Computed values

crystal & space group & system & method & remark & result & measured \\
\hline
C$_3$N$_3$NbTa$_5$ & Amm2 & - & r2SCAN & - & E$_{form}$ -0.86 eV per atom & - \\
zincblende SZn & F$\bar{4}$3m & neutral interstitial H atom (H$_{i}$), 32-atom cell, from the pure elements & PBEsol & - & defect formation enthalpy ΔH$_f$ 2.39 eV & - \\
CuNi$_2$ & I4/mmm & - & PBEsol & - & cell length a 2.472 Å; unit-cell parameter c 10.53 Å; density ρ 9.335 g/cm3; ⟨d$_{NN}$⟩ 2.439 Å; min. internuclear distance 2.423 Å & - \\
BeZnSnGeP4 & I-4 & (100) surface, 13.5 Å film & HSE06 & - & calculated electronic band gap 0.50 eV & - \\
As$_2$CdSi & - & (11$\bar{2}$0)-oriented slab, about 8 Å thick (on the ordered crystal's own axes), with Bi for the outermost As & PBE+D3(BJ) & - & VBM depth below vacuum 4.41 eV & - \\
STeZn$_2$(11$\bar{2}$0) slab & R3m & 6.1 Å film & HSE06@PBE & - & calculated lowest direct bandgap 2.750 eV & - \\
Ag$_4$In$_2$SbSn & Pmm2 & neutral Sn vacancy (V$_{Sn}$), 32-atom cell, from the pure elements & PBE & - & defect formation enthalpy ΔH$_f$ 0.09 eV & - \\
STi(11$\bar{2}$0) slab & P$\bar{6}$m2 & 8.2 Å film & PBE & - & specific surface energy 1.63 J/m² & - \\
3R-MoS$_2$ & R3m & ultrathin sheet, 5 layers & PBE+D3(BJ) & doubtful & electron affinity 4.54 eV & MoS2 (P63/mmc): electron affinity 4 eV \\
Ge$_6$Sc$_5$Ta$_5$ & Pm & Bi dopant on a Ge site (Bi$_{Ge}$) (site 3 of 6), 8.33% Bi & r2SCAN & - & electronic density of states near the Fermi level (within about 0.4 eV) 0.551 states/eV per atom & - \\
GeO & P4/nmm & - & rev-vdW-DF2 & - & V/N 14.3 Å^3/atom & - \\
AlB2-type NbB2 & P6/mmm & - & PBEsol & - & V/N 9.1 Å^3/atom & - \\
Rb$_{2}$KAsF$_{6}$ & Fm$\bar{3}$m, #225 & - & SevenNet-l3i5+D3(BJ) (machine-learned potential) & - & E$_{form}$ -2.64 eV per atom & - \\
Bi$_2$O$_6$SnZn & R3 & Ti dopant on a Bi site (Ti$_{Bi}$) (site 2 of 2), 1 in 8 & optB88-vdW & doubtful: it includes the strain energy of another functional's geometry & substitution energy -3.43 eV & - \\
Pd$_2$TiZn & P4/mmm & Mn dopant on a Ti site (Mn$_{Ti}$), 25% Mn & PBEsol & - & electronic density of states near the Fermi level (within about 0.4 eV) 0.682 states/eV per atom; spin polarization around the Fermi energy -2.36 %; net spin magnetic moment per cell 4.482 μB; max. atomic spin moment m$_s$ 3.876 μB & - \\
FeNi$_3$ & I4/mmm & Ga dopant on a Fe site (Ga$_{Fe}$), 1 in 8 & PBEsol & - & cell length a 3.490 Å; unit-cell parameter c 6.981 Å; average bond length at the dopant site (12 nearest neighbors) 2.493 Å; change in cell volume per atom 0.398 % & - \\
Ge$_2$HfO$_8$Si & Cmmm & neutral O vacancy (V$_{O}$) (next to 2 Ge and 1 Si), 24-atom cell & HSE06@PBE & - & calculated largest energy gap near the Fermi level 2.141 eV; calculated occupied-unoccupied gap 2.141 eV & - \\
β-BFe(001) slab & Pnma & 6.0 Å film & PBE & - & ⟨d$_{NN}$⟩ 1.895 Å; film thickness measured between the outermost atomic centers 4.930 Å; min. internuclear distance 1.666 Å & - \\
BP & - & (10$\bar{1}$0)-oriented slab, about 8 Å thick, with Al for the outermost B & RPBE & - & electron work function 4.07 eV & - \\
C$_5$Hf$_2$NbTa$_2$ & C2/m & B dopant on a C site (B$_{C}$) (next to 1 Hf, 2 Nb and 3 Ta), 1 in 15 & r2SCAN & - & substitution energy 0.23 eV & - \\
Ta2WMoN4 & P-6m2 & neutral Ta-on-W antisite, 32-atom cell & PBE & - & average nearest-neighbor outward relaxation at the defect site 0.015 Å; displacement d$_{max}$ of the most displaced host atom 0.016 Å & - \\
cubic GaP(110) slab & - & 5.8 Å film & PET-MAD-S 1.6 (machine-learned potential) & - & specific surface energy 0.94 J/m² & surface energy 1.9 J/m² (zinc-blende, (110) face) \\
CaMg2Bi2 & P-3m1 & (0001) surface, 15.2 Å film & PW91 & - & VBM depth below vacuum 3.40 eV & - \\
L12 Fe$_3$Pt(111) slab & Pm$\bar{3}$m & 8.5 Å film & PBEsol & - & electronic density of states near the Fermi level (within about 0.2 eV) 1.228 states/eV per atom; spin polarization around the Fermi energy -57.87 %; max. atomic spin moment m$_s$ 2.785 μB & - \\
ZrTaC2 & R-3m & N substituting for C, 1 in 14 & PBEsol & - & electronic density of states near the Fermi level (within about 0.4 eV) 0.280 states/eV per atom & - \\
Bi$_4$Br$_3$IO$_4$ & Pm & - & r2SCAN & - & V/N 23.5 Å^3/atom & - \\
MoO$_6$W & P4/mmm & - & PBEsol0 & - & calculated electronic band gap 1.82 eV & - \\
HfZrCN & R3m & neutral Hf vacancy, 28-atom cell, from the pure elements & PBE & doubtful: it includes the strain energy of another functional's geometry & defect formation enthalpy ΔH$_f$ 5.64 eV & - \\
BiSbTe$_3$ & - & ultrathin sheet & PBEsol & - & calculated largest energy gap near the Fermi level 0.776 eV; calculated occupied-unoccupied gap 0.776 eV & - \\
C$_5$Ti$_3$W$_3$ & Cm & vanadium dopant on a Ti site (site 1 of 2), 1 in 9 & PBEsol & - & cell length a 5.254 Å; b-axis lattice constant 9.067 Å; unit-cell parameter c 5.269 Å; average bond length at the dopant site (5 nearest neighbors) 2.074 Å; change in cell volume per atom -0.615 % & - \\
NTa(11$\bar{2}$0) slab & P$\bar{6}$m2 & 7.3 Å film & LDA & - & electron work function 4.64 eV & NTa (phase not stated): work function 4.3 eV (film, approximate, gate metal) \\
GaInSeTe & P3m1 & Sb dopant on a Te site (Sb$_{Te}$) (next to 3 Ga), 1 in 8 & PBE+D3(BJ) & - & cell length a 4.059 Å; unit-cell parameter c 16.46 Å; average bond length at the dopant site (3 nearest neighbors) 2.632 Å; change in cell volume per atom -1.096 % & - \\